First-principles data

GGA-PBEsol gives NiCu4Al5 (P4/mmm) a frequency of the lowest Γ-point optical mode (negative values denote imaginary frequencies) of 83.11 1/cm.
GGA-PBEsol gives Al5Ni2CoRu2 (P4/mmm) a frequency of the lowest Γ-point optical mode (negative values denote imaginary frequencies) of 92.14 1/cm.
GGA-PBEsol gives BeHg3S4 (I-42m) a frequency of the lowest Γ-point optical mode (negative values denote imaginary frequencies) of 30.07 1/cm.
r²SCAN gives Sc5FeZn4 (P4/mmm) a frequency of the lowest Γ-point optical mode (negative values denote imaginary frequencies) of 67.54 1/cm.
GGA-PBEsol gives BiCaS2Br (C2/m) a frequency of the lowest Γ-point optical mode (negative values denote imaginary frequencies) of 33.24 1/cm.
PET-MAD-S 1.6 (machine-learned potential) predicts that Pd2GeSi (P4mm) has a frequency of the lowest Γ-point optical mode (negative values denote imaginary frequencies) of 86.05 1/cm.
PET-MAD-S 1.6 (machine-learned potential) gives Zn2HgSSe2 (Cm) a frequency of the lowest Γ-point optical mode (negative values denote imaginary frequencies) of 34.76 1/cm.
PET-OMAD-S (machine-learned potential) predicts that AlGa4Sb5 (I-4) has a frequency of the lowest Γ-point optical mode (negative values denote imaginary frequencies) of 64.41 1/cm.
MACE-MPA-0 (machine-learned potential) predicts that Pt5Rh6Ta (Cmmm) has a frequency of the lowest Γ-point optical mode (negative values denote imaginary frequencies) of 88.28 1/cm.
GGA-PBEsol gives Pt4Sr3Ge2 (C2/m) a frequency of the lowest Γ-point optical mode (negative values denote imaginary frequencies) of 48.43 1/cm.
PET-OMAD-S (machine-learned potential) predicts that RhIr2Mg6 (P-3m1) has a frequency of the lowest Γ-point optical mode (negative values denote imaginary frequencies) of 65.18 1/cm.
GGA-PBEsol gives Ga2ZnY3 (P-3m1) a frequency of the lowest Γ-point optical mode (negative values denote imaginary frequencies) of 59.16 1/cm.
MACE-MPA-0 (machine-learned potential) gives AlHf4C2Se (P-6m2) a frequency of the lowest Γ-point optical mode (negative values denote imaginary frequencies) of 58.64 1/cm.
GGA-PBEsol gives MgCd2ZnO4 (C2/m) a frequency of the lowest Γ-point optical mode (negative values denote imaginary frequencies) of 98.15 1/cm.
GGA-PBEsol predicts that Pd7ZrAs2 (I4/mmm) has a frequency of the lowest Γ-point optical mode (negative values denote imaginary frequencies) of 73.78 1/cm.
PET-OMAD-S (machine-learned potential) gives Mg3Y2Au4 (P-3m1) a frequency of the lowest Γ-point optical mode (negative values denote imaginary frequencies) of 16.90 1/cm.
MACE-MPA-0 (machine-learned potential) gives Cu3Ni3Ti2 (R32) a frequency of the lowest Γ-point optical mode (negative values denote imaginary frequencies) of 82.17 1/cm.
EAM (force field) gives Mo7W5 (C2/m) a frequency of the lowest Γ-point optical mode (negative values denote imaginary frequencies) of 96.89 1/cm.
MACE-MPA-0 (machine-learned potential) predicts that Co2CaSiP (I4mm) has a frequency of the lowest Γ-point optical mode (negative values denote imaginary frequencies) of 171.2 1/cm.
PET-OMAD-S (machine-learned potential) predicts that InPdHf (P-62m) has a frequency of the lowest Γ-point optical mode (negative values denote imaginary frequencies) of 74.50 1/cm.
GGA-PBEsol predicts that CdHg2Zn2Se5 (R3m) has a frequency of the lowest Γ-point optical mode (negative values denote imaginary frequencies) of 18.78 1/cm.
PET-OMAD-S (machine-learned potential) predicts that TlLiKSb (R3m) has a frequency of the lowest Γ-point optical mode (negative values denote imaginary frequencies) of 75.29 1/cm.
MACE-MPA-0 (machine-learned potential) gives CuIrO4 (I41md) a frequency of the lowest Γ-point optical mode (negative values denote imaginary frequencies) of 84.94 1/cm.
GGA-PBEsol predicts that CaCoF4 (I41/a) has a frequency of the lowest Γ-point optical mode (negative values denote imaginary frequencies) of 59.86 1/cm.